Calculated properties

SiBr3I adsorbed on Si-terminated TiSi2(111) (Strukturbericht C54) | detailed balance with unit sticking on optB88-vdW//rev-vdW-DF2 (remark: the same calculation in rev-vdW-DF2 missed its lab check on binding energies) | log10 of the desorption rate constant in s⁻¹ at 200 °C: 11.1 | log10 of the desorption rate constant in s⁻¹ at 300 °C: 12.0 | log10 of the desorption rate constant in s⁻¹ at 400 °C: 12.7
CHCCHCHCCH/W(110) | detailed balance with unit sticking on r2SCAN+rVV10//rev-vdW-DF2 (remark: the same calculation in rev-vdW-DF2 missed its lab check on binding energies) | log10 of the desorption rate constant in s⁻¹ at 200 °C: -79.7 | log10 of the desorption rate constant in s⁻¹ at 300 °C: -62.2 | log10 of the desorption rate constant in s⁻¹ at 400 °C: -49.9
Si3H8 adsorbed on Si-terminated HfSi(210) (axes b < c < a) | detailed balance with unit sticking on RPBE//rev-vdW-DF2 (remark: the same calculation in rev-vdW-DF2 missed its lab check on binding energies; an adsorbate has partly split) | log10 of the desorption rate constant in s⁻¹ at 200 °C: 9.1 | log10 of the desorption rate constant in s⁻¹ at 300 °C: 10.9 | log10 of the desorption rate constant in s⁻¹ at 400 °C: 12.2
CH3CN adsorbed on N/Ti-terminated TiN(100) | detailed balance with unit sticking on optB88-vdW//rev-vdW-DF2 (remark: the same calculation in rev-vdW-DF2 missed its lab check on binding energies) | log10 of the desorption rate constant in s⁻¹ at 200 °C: 8.1 | log10 of the desorption rate constant in s⁻¹ at 300 °C: 9.3 | log10 of the desorption rate constant in s⁻¹ at 400 °C: 10.1